First-principles data

| compound | case | theory | shortest adsorbate-surface H(ads)···Ru(surf) contact (non-bonded) [angstrom] | largest adsorption-induced change in Si-Si bond length [angstrom] | largest Δd(Si-H) on adsorption [angstrom] |
|---|---|---|---|---|---|
| Si2H6 adsorbed on Ru(0001), with a full layer of H in fcc hollows | coverage 0.99 per nm², intact | r²SCAN+rVV10 | 3.38 | 0.017 | 0.001 |